Calculated properties

At the r2SCAN+rVV10 level, triclinic Nd(NO₃)₃·6H₂O in P1̄, triclinic shows a hole effective mass at 3° from [11̄0] of 17 m0.

According to r2SCAN+U+rVV10, CsMgNiCl6 in C2 has a hole effective mass at 9 degrees from the crystallographic a direction of 7.0 m0 and a hole effective mass at 9 degrees from the direction perpendicular to the ab plane of 29 m0.

At the r2SCAN+U+rVV10 level, monoclinic VCuK₂Cl₆ in C2, monoclinic shows a valence-band hole effective mass at an angle of 8° to the reciprocal axis a* of 3.7 m0, a hole mass 8° off the c-axis of 7.6 m0 and a b-axis hole effective mass of 8.6 m0.

According to r²SCAN, orthorhombic NbSr₂RbO₅ in Immm, orthorhombic has a b-axis hole effective mass of 1.8 m0, a c-axis hole effective mass of 9.0 m0 and a hole effective mass along the a axis of 16 m0.

At the r²SCAN level, monoclinic Ra₂CmF₈ in C2/m, monoclinic shows a b-axis hole effective mass of 7.1 m0, a hole effective mass at 9° from [101̄] of 9.4 m0 and a hole effective mass at 25 degrees from the direction perpendicular to the ab plane of 11 m0.

According to r²SCAN, tetragonal ZnYPO in P4/nmm, tetragonal has a hole effective mass mh* in the (001) plane of 0.34 m0 and a c-axis hole effective mass of 2.1 m0.

At the r²SCAN level, SrTh(PO4)2 in C2 shows a b-axis hole effective mass of 2.1 m0, a hole effective mass at 2° from [101̄] of 2.2 m0 and a hole effective mass at 6° from [101] of 7.4 m0.

At the r²SCAN level, monoclinic Ag₂SrGeSe₂S₂ in C2, monoclinic shows a c-axis hole effective mass of 0.32 m0, a b-axis hole effective mass of 0.35 m0 and a hole effective mass perpendicular to the bc plane of 0.81 m0.

According to r2SCAN+rVV10, trigonal NbHgCsCl₆ in P312, trigonal has a hole effective mass mh* in the (001) plane of 11 m0 and a c-axis hole effective mass of 29 m0.

At the r2SCAN+U level, Tl2AgFeF6 in R-3 shows a hole effective mass mh* in the (001) plane of 1.8 m0 and a c-axis hole effective mass of 2.0 m0.

According to r2SCAN+rVV10, monoclinic SnH₂F₂ in P2₁, monoclinic has a hole effective mass at 9° from [101] of 0.93 m0, a b-axis hole effective mass of 1.6 m0 and a hole effective mass along [101̄] of 4.3 m0.

At the r2SCAN+rVV10 level, Cs2Ag2ZrS4 in C222 shows a hole effective mass along the a axis of 0.63 m0 and a c-axis hole effective mass of 0.71 m0.

According to r2SCAN+U, monoclinic ZnCo₃P₄O₁₄ in P2₁/c, monoclinic has a c-axis hole effective mass of 31 m0.

According to r2SCAN+rVV10, orthorhombic C₅H₇BrO₂ in P2₁2₁2₁, orthorhombic has a hole effective mass along the a axis of 3.3 m0 and a b-axis hole effective mass of 3.5 m0.

At the r2SCAN+U level, monoclinic Cr₂Ac₃LiO₉ in C2, monoclinic shows a b-axis hole effective mass of 4.0 m0, a hole effective mass at 14° from [101̄] of 9.0 m0 and a hole effective mass at 5° from [101] of 17 m0.

At the r2SCAN+rVV10 level, rhombohedral titanium disulphide (TiS₂) in R3̄m, rhombohedral shows a hole effective mass mh* in the (001) plane of 0.17 m0 and a c-axis hole effective mass of 5.9 m0.